Formula; Space group; Case; Theory; Remark; Result
Ta; Im-3m; step along [1-11] on the (110) surface, unreconstructed, one layer high, from the vicinal (6 5 -1) surface with terraces 14.7 Å wide; LDA on rescaled PBEsol geometries; the same calculation in r2SCAN+rVV10 missed its lab check; "formation energy per step-edge period 518 meV; E_step per unit length 183.4 meV/Å"
an isolated pair of neutral K and Pt atoms; -; lowest electronic state found, head-on collision, by centre-of-mass energy; scalar-relativistic r²SCAN; not checked against measurements; "r_min at 300 eV 0.850 Å; r_min at 1000 eV 0.621 Å; r_min at 3000 eV 0.4389 Å"
amorphous HfO2 with 6.7 OH/nm²; -; "(cyclopentadienyl)tris(dimethylamido)hafnium adsorbed on a full inhibitor layer of butanethiol (bound by BuSH + OH* → C4H9S* + H2O; 3.3 per nm²), 1.19 nm² supercell, gas pressure 10 Pa"; transition-state theory on rev-vdW-DF2//r²SCAN+rVV10; "not checked against measurements; one patch of a glass that a learned potential made; with estimated vibrations"; common logarithm of the fraction of sites occupied by the intact molecule at equilibrium at 250 °C, disregarding reactions -9.1
Al2O3 (aluminium oxide); R-3c; corundum-type, [0001] tensile loading, remaining stresses kept at zero; RPBE; "not checked against measurements; in r2SCAN an instability sets in before the peak"; engineering strain corresponding to the ideal tensile strength 17.5 %
reaction Ir(Me-amd)(CO)2(g) + SiH2Cl2(g) → IrSi(s) + 1/2 CH3CHNCH3(g) + 1/2 CH3NCCH2(g) + CH2NH(g) + 2 CO(g) + 2 HCl(g); -; Me-amd: N,N'-dimethylacetamidinate; ωB97M-V with measured sublimation enthalpies and rev-vdW-DF2's formation energy of the solid; this method missed its lab check; ΔH(298 K) of reaction 2.33 eV
SiO2 on (001)-oriented Si; -; Si dangling bond (backed by three Si, a model of the Pb1 centre) with added H near the interface, depth in Si = 0.7 Å, relative to interface 2; r2SCAN; "one site in one model; a lower structure may be missing; the same calculation in HSE06 missed its lab check"; "hydrogen binding energy at ε_F = ε_VBM(Si), taking interstitial H at a depth of 7.1 Å in Si as the reference (positive when binding is favourable) 2.21 eV; hydrogen binding energy relative to its interstitial position 7.1 Å into the silicon (Fermi energy at the centre of the Si band gap, positive if favourable) 2.59 eV; E_b (relative to H_i at 7.1 Å depth in Si, E_F = E_C of Si, positive if bound) 2.54 eV"
monolayer WS2 capped with amorphous HfO2; -; mean line of the regular W atoms inside the monolayer WS2 in a stack; PBEsol on HSE06+D3(BJ) geometries; one small model of the interface; atom-to-atom standard deviation σ of the W 4f chemical shift (initial state) 0.04 eV
SiH3CH3* → SiH2CH3* + H* on W(110); -; -; rev-vdW-DF2; not checked against measurements; reaction energy E_rxn, non-interacting separate adsorbates -0.35 eV